intermetallic CoPt2 (Cmcm), (001) surface, 9.5 Å thick layer by optPBE-vdW -> WF 5.49 eV
cesium nickel hydride (Cs2NiH4) (I4/mmm), (100) surface, 12.2 Å thick layer by HSEsol -> calculated E_gap 2.65 eV